Computed values

r²SCAN-D4//PBE0-D3(BJ) gives the gas-phase reaction Ti(OiPr)4 + NH3 → Ti(NH2)(OiPr)3 + iPrOH (remark: not checked against measurements; the saddle lies below the separated products; the barrier from the reactants' complex may be much higher) an enthalpy of activation at 298 K (one step, relative to separated reactants) of 47.2 kJ mol⁻¹.
BEEF-vdW on rescaled rev-vdW-DF2 geometries predicts that Mn in place of one Ir atom in the top plane of the Ir(100) surface (remark: the same calculation in rev-vdW-DF2 missed its lab check on pure metals; the real surface reconstructs, unlike this one) has a formation energy of substitutional Mn with respect to an isolated Mn atom and elemental solid Ir of -4.07 eV and a ΔE_seg (this site minus the equivalent site at 3.8 Å depth) of -0.22 eV.
DFT-r2SCAN gives Si dangling bond with two N and one O back bonds near the Si(001)/Si4O5N2 interface (1.9 Å into the amorphous Si4O5N2 from interface 1, total charge 0, reaction: Si-H + H2O → Si-OH + H2) (remark: one path at one site in one model; only H's modes are counted; not checked against measurements) a zero-point vibrational energy (ZPVE) correction to the forward barrier height, with H of -0.146 eV, a ZPE correction to Ea,fwd with D in place of H of -0.103 eV, a zero-point shift of the backward barrier, protium of 0.095 eV, a change in reverse barrier height due to zero-point energy, D case of 0.067 eV, a change in reaction energy due to zero-point energy, for hydrogen of -0.241 eV and a difference in zero-point energy between products and reactants, with deuterium of -0.170 eV.
r²SCAN-D4//ωB97X-D3(BJ) predicts that the gas-phase dissociative electron attachment e⁻ + MoO2(OEt) → MoO(OEt)⁻ + O (remark: not checked against measurements) has a minimum energy thermochemically required for the reaction at 0 K of 5.82 eV.